SOGGA run on BiGd4SbO4 [Pmmn], 2/2 superlattice (remark: doubtful: it includes the strain energy of another functional's geometry) finished: heat of formation = -2.71 eV/atom
PET-OMAD-S (machine-learned potential) run on Cd3La [Fm-3m] finished: heat of formation = -0.25 eV/atom
DFT (r2SCAN) run on InCu4Sb [F-43m] finished: mean atomic volume = 15.4 Å^3/atom
hybrid DFT (HSE06) run on LiNbO3-type ZnSnO3 [R3c] (remark: doubtful) finished: reciprocal of the direction-averaged inverse hole effective mass = 2.405 m_0